Calculated properties

Within MACE-MPA-0+D3(BJ) (machine-learned potential), a neutral V(Ba) center in BaSeS in Cmcm, No. 63 (30-atom supercell, referenced to the pure elements) is found to have a formation enthalpy of 5.38 eV.
Within DFT (PBEsol), Gd substituting for La in BaLaO in P4/nmm (1 in 8) is found to have a substitution energy of -0.25 eV.
The (11-20) surface of BaPtZnIn in R3m, No. 160 (4.5 Å thick film) was studied in HISS+SOC, where its electronic density of states near the Fermi level (within about 0.2 eV) equals 0.649 states/eV per atom.
Within PBEsol+D3, a 2D sheet of As2Se3 is found to have an E_vac − E_VBM of 5.38 eV.